Simulation summary

Crystal, Space group, Case, Method, Result
Co, Fm-3m, "double counting: fixed, bands: r2scan, kelvin: 600, wavelength: 5000", "r2SCAN+DMFT at 600 K with a fixed double counting, paramagnetic, from the conductivity under 0.5 eV", "ħω_p (DMFT, σ(ω) integrated from 0 to 0.5 eV) 6.96 eV"
Sc5Zn2Sb, Cmcm, -, r²SCAN, D_calc 4.59 g/cm^3; E_compound − E_competing phases 54 meV per atom; energy of cohesion 3.70 eV per atom; density of states at the Fermi energy 0.73 per eV per atom